When Na2ZnGeO4 [Pmn21] is calculated with HSE06, the E<sub>form</sub> is -1.8 eV per atom.